With ωB97M-V//r²SCAN+rVV10, we obtain for bis(ethylcyclopentadienyl)ruthenium adsorbed on a full inhibitor layer of HCOOH (bound by HCOOH + OH* → CHO2* + H2O; 1.4 per nm²), less one molecule per cell, on methylated amorphous SiO₂ as a model for SiOCH, with 2.8 Si–CH₃ nm⁻² and 1.4 OH nm⁻² (surface cell area 1.45 nm²) (remark: not checked against measurements; one patch of a glass that a learned potential made; the slab may have a lower form) a molecular adsorption energy, E(surface + molecule) − E(surface) − E(molecule) of -0.74 eV.